Computed values

[PBEsol] Cr5Te4Se4 (C2/m, #12), Te-site Br, 1 in 8: lattice constant a = 11.97 Å, lattice constant b = 7.470 Å, lattice constant c = 8.260 Å, mean distance from the doped site to its 4 nearest neighbours = 2.675 Å, change in volume per atom = 0.510 %
[PET-OMAD-S (machine-learned potential)] Ba2Pt4Ga3Sb (C222, #21), neutral antisite Sb on the Pt sublattice (site 1 of 3), 30-atom cell, from the pure elements: defect formation energy = 0.78 eV